PBEsol at r2SCAN's lattice gives the O–Si complex (Oᵢ–Si_Y) in cubic yttrium sesquioxide (defect charge +1, C1 point symmetry) a mean separation of the defect's silicon atom from 3 neighbouring oxygen atoms of 1.661 angstrom and a length of the defect's O-O bond of 1.463 angstrom.